Simulation summary

Na4Sc3PuS8 (R-3m) was studied in r²SCAN, where its electron effective mass equals 4.90 electron masses.
Within r2SCAN+U, wolframite-type MnReO4 is found to have an electron effective mass of 3.10 electron masses.
Rb3SbH2 (P-1) was studied in r2SCAN+rVV10, where its electron effective mass equals 0.43 electron masses.
Tl2Cu2TeO6 (C2/m) was studied in r²SCAN, where its electron effective mass equals 6.50 electron masses.
Within r²SCAN, BiCuSF2 (Cmcm) is found to have an electron effective mass of 0.45 electron masses.
C20H40N4P2 (P-1) was studied in r2SCAN+rVV10, where its electron effective mass equals 4.70 electron masses.
Sr4ZrN4 (P-1) was studied in r²SCAN, where its electron effective mass equals 0.41 electron masses.
Within r²SCAN, La3YN4 (Pm-3m) is found to have an electron effective mass of 0.23 electron masses.
Within r2SCAN+rVV10, Rb2NaRhBr6 (P-3m1) is found to have an electron effective mass of 1.10 electron masses.
Within r²SCAN, Cu2HgO (I41/amd) is found to have an electron effective mass of 0.51 electron masses.
CsAg2YCl6 (R3) was studied in r2SCAN+rVV10, where its electron effective mass equals 0.43 electron masses.
K2CdPH (P21/m) was studied in r²SCAN, where its electron effective mass equals 0.37 electron masses.
Within r2SCAN+U, SrCoNpO5 (C2/c) is found to have an electron effective mass of 2.50 electron masses.
Within r²SCAN, Y3InO6 (Cmc21) is found to have an electron effective mass of 0.50 electron masses.
ordered VI1.5Br0.5 (C2/m) was studied in r2SCAN+U+rVV10, where its electron effective mass equals 2.60 electron masses.
Within r²SCAN, Ac2O2(CN2) (P-3m1) is found to have an electron effective mass of 0.55 electron masses.
C18H16N2O2S2 (P-1) was studied in r2SCAN+rVV10, where its electron effective mass equals 6.40 electron masses.
Within r2SCAN+U, NiMnV2O7 (C2) is found to have an electron effective mass of 4.20 electron masses.
CaHg(SO4)2 (P-3m1) was studied in r²SCAN, where its electron effective mass equals 0.84 electron masses.
Within r²SCAN, CsRbCdSn (P21/m) is found to have an electron effective mass of 0.62 electron masses.
monoclinic As2Se3 (P21/c) was studied in r2SCAN+rVV10, where its electron effective mass equals 0.84 electron masses. When As2Se3 (phase not stated) is measured, the electron mass is 0.36 m_e.
BaCuF5 (Immm) was studied in r²SCAN, where its electron effective mass equals 4.90 electron masses.
Within r²SCAN, RaBe2H6 (C2/c) is found to have an electron effective mass of 0.53 electron masses.
Within r2SCAN+rVV10, BaSrAuAs (F-43m) is found to have an electron effective mass of 0.17 electron masses.
Within r²SCAN, Li3LaNp2S6 (C2/m) is found to have an electron effective mass of 0.58 electron masses.
Within r2SCAN+rVV10, BaOsCl6 (R-3m) is found to have an electron effective mass of 7.40 electron masses.
Sr3Fe2MoO9 (P-3m1) was studied in r2SCAN+U, where its electron effective mass equals 1.90 electron masses.
Within r²SCAN, K4CdO3 (Cc) is found to have an electron effective mass of 0.50 electron masses.
Mg2ZnAsN (P4/mmm) was studied in r²SCAN, where its electron effective mass equals 0.17 electron masses.
GaSiTe3 (P-31m) was studied in r2SCAN+rVV10, where its electron effective mass equals 0.34 electron masses.
Within r²SCAN, NaGeS2 (P2/m) is found to have an electron effective mass of 0.33 electron masses.
Within r²SCAN, K4InPu3O12 (I4/mmm) is found to have an electron effective mass of 20.00 electron masses.